Simulation summary

With r²SCAN ΔSCF on r²SCAN+rVV10 geometries, we obtain for an N atom (in C4H13N2Si; bonded to 2 C and Si, and to Ge of the surface) of the adsorbed product of the step SiH(NMe2)3 → SiH(NMe2)2* + NMe2* on pristine p(2×2)-reconstructed Ge(100) with buckled dimers (coverage 0.78 × 10¹⁴ cm⁻²) (remark: not checked against measurements; the product may have lower forms) a N 1s binding energy shift with respect to N bound to 2 C and one Si in gaseous tris(dimethylamino)silane of 0.67 eV, a N 1s core-electron binding-energy shift excluding final-state relaxation, relative to N coordinated by 2 C and Si in gas-phase SiH(NMe₂)₃ of 3.07 eV and a final-state (screening) part of the N 1s shift relative to N bonded to 2 C and Si in gaseous SiH(NMe2)3 of -2.40 eV.

Calculations on an N atom (in C11H25HfN3; bonded to 2 C and Hf) of reacted HfCp(NMe2)3 (turned into C11H25HfN3 (with H2 from the slab, on O)) on (0001) face of low quartz (α-SiO2), terminated by geminal silanols at 9.7 per nm² (coverage 0.70 × 10¹⁴ cm⁻²) with HSE06 ΔSCF on r²SCAN+rVV10 geometries (remark: not checked against measurements; other products may be lower) yield a core-level N 1s binding-energy shift relative to N bonded to 2 C and Hf in gaseous HfCp(NMe2)3, a mean over 3 such atoms of 1.11 eV.